Compound	Space group	Case	Theory	Remark	Result
BeS4Zn3	#121	-	r2SCAN	-	polaron-renormalized hole effective mass 0.95 m_e
a-Mo70W30	-	-	r2SCAN	a learned potential made the glass	modulus of elasticity in tension 153.369 GPa
Ag2FeSn3Se8	R-3m	-	r2SCAN	-	⟨V_Bader⟩(Ag) 23.8 Å³; ⟨V_Bader⟩(Fe) 12.0 Å³; ⟨V_Bader⟩(Sn) 17.7 Å³; ⟨V_Bader⟩(Se) 29.9 Å³
AuHfZr	#123	-	r2SCAN	-	Vzz at the Hf nucleus 3.52 ×10²¹ V/m²; absolute value of the nuclear quadrupole coupling constant of hafnium 287 MHz; Hf NQR frequency ν_NQR (highest line) 61.5 MHz
TaN(11-20) (P-62m)/Nb5Te4(110) (I4/m) interface	-	-	r²SCAN+rVV10	-	contact potential 1.20 eV
Pt2RhZn4	#139	-	r2SCAN	-	Vzz at the Pt nucleus -21.9 ×10²¹ V/m²; ηQ(Pt) 0.67
FeHf4Ni	#97	-	r²SCAN with spin–orbit coupling	-	anisotropy constant K 0.32 MJ/m³; magnetocrystalline anisotropy energy 0.22 meV per magnetic atom
MgS5Zn4	#156	positive charge carriers (holes)	HSE06 with spin–orbit coupling	-	maximum PF/τ at 300 K with a Seebeck coefficient of at least 100 μV/K in magnitude 4.0 ×10¹⁰ W/(m K² s)
Na2S6Sb2Ti	#12	-	r²SCAN shifted to the HSE06 gap	-	n(589 nm) 1.98
Cr2F8Mn	#121	-	r²SCAN+U	-	u_rms,∥c(Mn, 298 K) 0.101 Å; r.m.s. amplitude of thermal vibration of Mn transverse to the c-axis at T = 298 K 0.082 Å; u_rms,∥c(Cr, 298 K) 0.077 Å; r.m.s. amplitude of thermal vibration of Cr transverse to the c-axis at T = 298 K 0.066 Å; u_rms,∥c(F, 298 K) 0.097 Å; r.m.s. amplitude of thermal vibration of F transverse to the c-axis at T = 298 K 0.103 Å
BiO19Ta7	#188	Cl dopant on an O site, site 12l at 0.1 0.38 0.06, in the growth that favours it most	r²SCAN with HSE06 band edges	further charges may be stable	E_form (EF at midgap) 0.22 eV
alpha-GeTe	#160	Te antisite on the Ge site	DD-RSH-CAM	further charges may be stable	transition level ε(0/2+) measured from the VBM 0.14 eV; transition level ε(0/2+) measured down from the CBM 0.43 eV
C10H16Cl2N4O3	#2	-	r²SCAN+rVV10 shifted to the HSE06 gap	-	constringence 11
Mg3AuIn	C2/m	-	r2SCAN	-	Vzz at the Au nucleus 7.37 ×10²¹ V/m²; ηQ(Au) 0.23; absolute value of the nuclear quadrupole coupling constant of gold 97.5 MHz; Au NQR frequency ν_NQR (highest line) 49.1 MHz
BrCl5IrRb2	#107	-	r²SCAN+rVV10	-	Vzz at the Ir nucleus 6.13 ×10²¹ V/m²; ηQ(Ir) 0.00
antiperovskite NNi3Pd	-	-	r2SCAN	-	Vzz at the Ni nucleus 2.76 ×10²¹ V/m²; absolute value of the nuclear quadrupole coupling constant of nickel 10.8 MHz; Ni NQR frequency ν_NQR (highest line) 5.41 MHz; Vzz at the Pd nucleus 0.00 ×10²¹ V/m²
CeIn2Pd	#63	-	r2SCAN	-	Vzz at the Pd nucleus -4.36 ×10²¹ V/m²; ηQ(Pd) 0.88; absolute value of the nuclear quadrupole coupling constant of palladium 69.5 MHz; Pd NQR frequency ν_NQR (highest line) 18.8 MHz; Vzz at the In nucleus 7.36 ×10²¹ V/m²; ηQ(In) 0.21
AuLa2Mg4Ni	#38	-	r2SCAN	-	Vzz at the Au nucleus 33.4 ×10²¹ V/m²; ηQ(Au) 0.20
geikielite (MgO3Ti)	#148	O self-interstitial	r²SCAN with HSE06 band edges	further charges may be stable	transition level ε(3+/4+) measured from the VBM 0.17 eV
NbW3Fe8	P3m1	-	r²SCAN with spin–orbit coupling	-	Nb orbital moment for magnetization along the c axis 0.014 μ_B; local orbital moment on Nb for spin quantisation along the a axis -0.009 μ_B
Ba3(BO3)As	P63/mmc	Fe on Ba's site, site 2b at 0 0 0.25	r²SCAN with HSE06 band edges	-	transition level ε(2-/-) measured down from the CBM 0.10 eV
FeSn2F6	P-1	-	r²SCAN+U+rVV10	-	Fe root mean square displacement (1D RMSD) at 0 K 0.049 Å; Sn root mean square displacement (1D RMSD) at 0 K 0.044 Å; F root mean square displacement (1D RMSD) at 0 K 0.070 Å
Ca8Ag2Ga	Cm	-	r2SCAN	-	Vzz at the Ag nucleus -6.20 ×10²¹ V/m²; ηQ(Ag) 0.82; Vzz at the Ga nucleus 6.81 ×10²¹ V/m²; ηQ(Ga) 0.10; absolute value of the nuclear quadrupole coupling constant of gallium 28.2 MHz; Ga NQR frequency ν_NQR (highest line) 14.1 MHz
H2MnS2	#12	-	r²SCAN+rVV10 shifted to the HSE06 gap	-	direct-transition absorption coefficient α(589 nm) 24 per μm